{"formula": "ScPtSi2", "sg": "Cmcm", "xc": "r2SCAN", "mean Bader effective charge QB of Sc [e]": 1.61, "mean Bader effective charge QB of Pt [e]": -2.35, "mean Bader effective charge QB of Si [e]": 0.37}
{"formula": "La8ZnSi2", "sg": "C2/m", "xc": "r2SCAN", "resistivity–mean free path product along the worst axis [×10⁻¹⁶ Ω m²]": 28.6, "transport spin polarization Pt [%]": 2}
{"formula": "calcium manganite (CaMnO3)", "sg": "P6322", "xc": "r2SCAN+U shifted to the HSE06 gap", "long-wavelength refractive index": 2.09, "electronic dielectric constant": 4.38, "optical constant n at 589 nm": 2.17, "birefringence in the long-wavelength limit": 0.265, "birefringence at 589 nm": 0.309, "Abbe's number": 18}
{"formula": "YZr3Co8", "sg": "R3m", "xc": "r2SCAN", "C11 [GPa]": 252, "C12 [GPa]": 107, "C13 [GPa]": 94.7, "C33 [GPa]": 257, "C44 [GPa]": 61.8, "C14 [GPa]": -15.7}
{"formula": "NiCu4", "sg": "R-3m", "xc": "r2SCAN", "N_3d(EF) of Ni in states/(eV·Ni atom)": 0.88, "N_3d(EF) of Cu in states/(eV·Cu atom)": 0.098}
{"formula": "La2CF2", "sg": "P-3m1", "xc": "r2SCAN", "Pugh's ratio B/G": 2.06, "longitudinal wave speed cL [km s⁻¹]": 5.28, "shear wave velocity [km s⁻¹]": 2.86, "mean sound velocity vm [km s⁻¹]": 3.19, "Debye temperature θD [K]": 361, "minimum lattice thermal conductivity [W/(m K)]": 0.88}
{"formula": "La2Pd6Zn", "sg": "P-3m1", "xc": "r2SCAN", "interband ε2 at 3 eV": 14, "interband ε2 at 5 eV": 9.5}
{"formula": "CaNbN2", "sg": "R-3m", "xc": "r2SCAN", "NN Nb–N separation [Å]": 2.18, "NN Ca–N separation [Å]": 2.42}
{"formula": "CsPbAlSe3", "sg": "Cmcm", "xc": "r2SCAN+rVV10", "4p orbital population per Se atom (occupied states)": 4.7, "VBM-referenced center of mass of the occupied Se 4p partial DOS [eV]": -2.36}
{"formula": "BiMg2AlO6", "sg": "R3", "xc": "r2SCAN", "pressure coefficient of the band gap dE_g/dP [meV/GPa]": 34.9, "theoretical V(dE_g/dV) [eV]": -5.99, "theoretical rate of change of the minimum vertical gap with the natural logarithm of volume [eV]": -6.13, "K [GPa]": 172}
{"formula": "RbTl2BrF2", "sg": "P21/m", "xc": "r2SCAN+rVV10", "energy separation between the two highest valence bands [eV]": 0.26}
{"formula": "CsPdCl3", "sg": "Ibam", "xc": "r2SCAN+rVV10", "theoretical band gap [eV]": 1.68}
{"formula": "InPuSnCl6", "sg": "P42nm", "case": "119Sn Mössbauer spectrum", "xc": "r2SCAN", "Sn isomer shift relative to CaSnO3 or SnO2 [mm/s]": 4.37, "electric quadrupole splitting at the tin nucleus [mm/s]": 0.18, "electric field gradient (EFG) Vzz at tin nuclei [×10²¹ V/m²]": -2.10, "EFG asymmetry parameter η at the Sn site": 0.58}
{"formula": "perovskite SrBiO3", "xc": "r2SCAN", "electric field gradient (EFG) Vzz at strontium nuclei [×10²¹ V/m²]": -5.56, "EFG asymmetry parameter η at the Sr site": 0.32, "absolute value of eQV_zz/h at the strontium nucleus [MHz]": 41.0, "highest zero-field quadrupole resonance frequency of the Sr nuclei [MHz]": 6.78}
{"formula": "AuRhSe4", "sg": "P2/m", "xc": "r2SCAN", "C46 [GPa]": -10.1}
{"formula": "La3Ga4AmO12", "sg": "Pm", "xc": "r2SCAN shifted to the HSE06 gap", "index of refraction along b at a wavelength of 589 nm": 1.99, "real part of the refractive index at 589 nm with the electric field 8° off the a axis": 2.00, "RI at 589 nm (close to the ab-plane normal)": 2.02}
{"formula": "V4CH3", "sg": "R-3m", "xc": "r2SCAN", "colour parameter L*": 79, "CIE a*": 2, "CIELAB yellow-blue coordinate b*": 1, "C* (CIELAB color)": 2}
{"formula": "Cu2AuF6", "sg": "C2/c", "xc": "HSE06", "theoretical band gap [eV]": 2.83}
{"formula": "Ca2AuSn", "sg": "Fm-3m", "xc": "r2SCAN", "optical absorption per unit volume of a small spherical particle in water between 400 and 700 nm [μm²/μm³]": 28, "optical absorption per unit volume of a small spherical particle in water between 700 and 1350 nm [μm²/μm³]": 7.6}
{"formula": "Pr2Co2Al", "sg": "Immm", "xc": "r2SCAN", "electronic density of states at the Fermi level N(EF) [per eV per atom]": 0.57}
{"formula": "KNiPaO4", "sg": "Imma", "xc": "HSE06", "magnitude of the largest Ni magnetic moment within atomic spheres [Bohr magnetons]": 1.71}
{"formula": "Ba2LaNpO6", "sg": "P21/c", "xc": "r2SCAN+U", "average Bader volume of Ba [Å³]": 24.4, "average Bader volume of La [Å³]": 18.3, "average Bader volume of Np [Å³]": 14.9, "average Bader volume of O [Å³]": 15.5}
{"formula": "C10H6Br4Cl2HgN2", "sg": "P-4b2", "xc": "r2SCAN+rVV10", "bulk elastic modulus [GPa]": 16}
{"formula": "Ti3CPN", "sg": "P-3m1", "xc": "r2SCAN", "remark": "metallic, and in good metals electrons carry most of the heat", "Pugh's ratio B/G": 1.46, "longitudinal wave speed cL [km s⁻¹]": 9.35, "shear wave velocity [km s⁻¹]": 5.60, "mean sound velocity vm [km s⁻¹]": 6.20, "Debye temperature θD [K]": 818, "minimum lattice thermal conductivity [W/(m K)]": 2.2}